## monoclinic ZrO2 (P2_1/c, monoclinic), niobium–strontium defect pair (Nb(Zr)–Sr(Zr)), charge 0, spin 1/2, about C1 symmetry, nucleus: Nb with 7 O at 1.83 to 2.30 Å, part of the defect, 3.92 Å from the atom with the most spin
r2SCAN on HSE06 geometries results
remark: transition-metal guests' couplings missed their lab check; this charge is never the stable one; in a test radical the isotropic part was over 25% off the all-electron value
isotropic hyperfine parameter a(⁹³Nb): -0.37 MHz
axial part (A∥ − A_iso)/2 of the niobium-93 hyperfine tensor: 0.22 MHz

## MgO (Fm-3m), Nb on Mg's site, charge +1, spin 1, about D4h symmetry, nucleus: Nb with 6 O at 2.11 to 2.18 Å, part of the defect and with the most spin
DD-PBE0 on HSE06 geometries results
remark: transition-metal guests' couplings missed their lab check; much of the isotropic part may be the PAW potential's error; the PAW potential put a test molecule's isotropic part far off; the orbital term is left out, and may be large
isotropic hyperfine parameter a(⁹³Nb): -281 MHz

## monoclinic HfO2, niobium–hydrogen defect pair (Nb(Hf)–H(i)), charge -1, spin 1/2, about C1 symmetry, nucleus: Nb with 1 H at 1.76 Å and 7 O at 2.08 to 2.32 Å, part of the defect and with the most spin
DD-PBE0 on HSE06 geometries results
remark: transition-metal guests' couplings missed their lab check; much of the isotropic part may be the PAW potential's error; the PAW potential put a test molecule's isotropic part far off; the orbital term is left out, and may be large
isotropic hyperfine parameter a(⁹³Nb): -305 MHz